crystal & space group & system & theory & ΔH$_{f}$ [eV atom⁻¹] \\
\hline
zirconium ruthenium phosphide (ZrRuP$_{2}$) & Cmc2$_{1}$ & - & r2SCAN+rVV10 & -1.1 \\
O7 Ru1 Te1 Ti1 & C2 & - & r2SCAN+rVV10 & -1.8 \\
yttrium beryllium vanadium oxide (YBeVO$_{4}$) & P2$_{1}$/m & - & r2SCAN & -3.1 \\
zirconium manganese arsenide (ZrMnAs$_{2}$) & P$\bar{3}$m1 & - & r2SCAN & -0.7 \\
yttrium ruthenium gallium antimonide (YRuGaSb$_{3}$) & P4/nmm & nonmagnetic calculation & r2SCAN+rVV10 & -0.5 \\
indium tantalum oxide (In$_{2}$TaO$_{5}$) & P$\bar{1}$ & - & r2SCAN & -2.3 \\
NaLaMgWO6 & Pc & - & r2SCAN & -2.9 \\
iridium osmium oxide (Ir$_{2}$OsO$_{6}$) & Pnnm & - & r2SCAN & -1.0 \\
barium tungsten oxide (BaW$_{2}$O$_{7}$) & I4/mmm & - & r2SCAN & -2.5 \\
aluminum germanide (AlGe$_{12}$) & P$\bar{4}$3m & nonmagnetic calculation & r2SCAN & 0.0 \\
chromium oxide (Cr$_{3}$O$_{8}$) & P$\bar{3}$ & - & r2SCAN+U & -1.6 \\
tantalum cobalt silicide (Ta$_{6}$Co$_{6}$Si) & R$\bar{3}$m & - & r2SCAN & -0.3 \\